Calculated properties

crystal	case	method	remark	result
amorphous In-Ga mixed oxide with a molar In-to-Ga ratio of 1:2	O atom (neighbours Ga at 1.87 Å (which has 4 O), Ga at 1.95 Å (6 O), In at 2.14 Å (5 O)), non-defective cell, melt-quench realization 7, spectrum broadened by 1 eV, photon energies calibrated using the experimental ZnO peak	r²SCAN with a full core hole	such values missed their lab check; a learned potential made the glass	onset of the O K-edge absorption (where the cross-section reaches 0.25 Mb) 532.05 eV; centroid of the O K-edge absorption (over 528 to 548 eV) 538.70 eV; peak energy of the O K-edge absorption (1st of 3 peaks) 534.2 eV; peak energy of the O K-edge absorption (2nd of 3 peaks) 538.1 eV; peak energy of the O K-edge absorption (3rd of 3 peaks) 543.0 eV
amorphous Ga-Zn oxide (Ga:Zn = 5:1)	O atom (neighbours Ga at 1.82 Å (which has 4 O), Ga at 1.84 Å (4 O), Zn at 2.00 Å (3 O)), defect-free, quenched sample 6, 1 eV broadening, energy scale calibrated to ZnO's measured peak	r²SCAN with half a core hole	such values missed their lab check; a learned potential made the glass	onset of the O K-edge absorption (where the cross-section reaches 0.25 Mb) 533.10 eV; centroid of the O K-edge absorption (over 528 to 548 eV) 539.11 eV; peak energy of the O K-edge absorption (1st of 4 peaks) 534.8 eV; peak energy of the O K-edge absorption (2nd of 4 peaks) 538.2 eV; peak energy of the O K-edge absorption (3rd of 4 peaks) 542.0 eV; peak energy of the O K-edge absorption (4th of 4 peaks) 544.9 eV